Calculated properties

compound & system & theory & remark & result \\
\hline
near-interface Si-O bond in monoclinic HfO$_2$(001) on a-SiO$_2$ & 0.6 Å into the amorphous SiO2 from interface 2, total charge 0, reaction: Si-O + H2 → Si-H + H-O & r²SCAN+rVV10 & one path at one site in one model; the bonds that change differ from those named; not checked against measurements & ΔE$_{IS}$ vs. neutral site + H$_2$(g) -0.12 eV; energy at the top of the minimum-energy path relative to the unreacted neutral site and isolated H$_2$ 2.91 eV; relative energy of the final state (zero: separated neutral site and H$_2$ gas molecule) 2.04 eV \\
oxygen vacancy near the a-Al$_2$O$_3$/a-SiO$_2$ interface & 5.2 Å into the amorphous Al2O3 from interface 1, total charge 0, reaction: among the atoms of the O vacancy + H2, a step that breaks Al-O, Al-H, Al-H, Al-O, Al-H and Al-O and forms Al-O, Al-O, Al-O and Al-H & r²SCAN+rVV10 & one path at one site in one model; not checked against measurements & ΔE$_{IS}$ vs. neutral site + H$_2$(g) -1.52 eV \\